Calculated properties

r2SCAN ΔSCF on r2SCAN+rVV10 geometries run on SiO2(101) (α-cristobalite, single SiOH: 4.9 nm⁻²), O atom (in C4FeO4; bonded to C; O-C 1.15 Å; one of 2 alike) of the adsorbed product of the step Fe(CO)5 → Fe(CO)4* + CO, surface concentration Γ = 0.61 nm⁻² (remark: not checked against measurements; the product may have lower forms) finished: initial-state effect on the oxygen 1s binding-energy shift with respect to O bound to C in gas-phase Fe(CO)5, an average over 5 such atoms = -0.89 eV
r2SCAN ΔSCF on r2SCAN+rVV10 geometries run on monoclinic ZrO2(-111) hydroxylated to 4.5 bridged OH groups/nm², O atom (bonded to C, and to Zr of the surface) of intact adsorbed CoCp(CO)2, surface concentration Γ = 0.75 nm⁻² (remark: its lab check passed, but had no case like this) finished: initial-state part of BE(O 1s) − BE(substrate O 1s) = 3.14 eV
PBEsol ΔSCF on HSE06 geometries run on a-ZrO2/a-Al2O3 stack, O atom (bonded to 3 Al at 1.73 to 1.82 Å; 4.3 Å from the defect's centre; 3.0 Å into the amorphous Al2O3 from the interface) at an O vacancy (charge +1; spin moment 1 μB; 0.5 Å into the amorphous Al2O3 from the interface) in a stack (remark: atoms' shifts narrowly missed their lab check; one small model of the interface; includes this model's interface dipole) finished: initial-state contribution to the O 1s core-level shift relative to the mean line position inside defect-free amorphous ZrO2 = -0.80 eV, final-state contribution to the O 1s core-level shift relative to the mean line inside defect-free amorphous ZrO2 = 1.37 eV
r2SCAN ΔSCF on r2SCAN+rVV10 geometries run on HfO2(-111) (monoclinic, fluorinated, F coverage 18.3 nm⁻²), O atom (bonded to O, and to Hf of the surface) of intact adsorbed O3, surface concentration Γ = 0.76 nm⁻² (remark: its lab check passed, but had no case like this; the surface is metastable, as it has a lower form) finished: initial-state part of BE(O 1s) − BE(substrate O 1s) = 2.78 eV
r2SCAN ΔSCF on r2SCAN+rVV10 geometries run on hydroxylated (0001) slab of hexagonal La2O3 (OH coverage: 10.0 nm⁻²), surface O atom (bonded to H and La, and to Al of the adsorbate; 0.2 Å above the adsorbate-free surface's top heavy atom) beside the adsorbed product of the step O-H* + O-AlMe2* → (O)2AlMe* + CH4 (earlier: AlMe3 monomer binds at O-H and loses Me as CH4), surface concentration Γ = 0.83 nm⁻² (remark: its lab check passed, but had no case like this; one of several forms of this termination; the surface is metastable, as it has a lower form; the substrate's O line converged slowly; the product may have lower forms) finished: initial-state part of BE(O 1s) − BE(substrate O 1s) = 1.59 eV
r2SCAN ΔSCF on r2SCAN+rVV10 geometries run on hydroxylated α-Al2O3(0001) surface with 15.3 bridging OH groups per nm², O atom (in C4H10O2Sb; bonded to C and Sb; accepting an H bond from O; one of 2 alike) of the adsorbed product of the step O-H* + Sb(OEt)3 → O-Sb(OEt)2* + EtOH, surface concentration Γ = 0.73 nm⁻² (remark: not checked against measurements; the product may have lower forms) finished: initial-state part of the O 1s shift (relative to O bonded to C and Sb in gaseous Sb(OEt)3) = -0.72 eV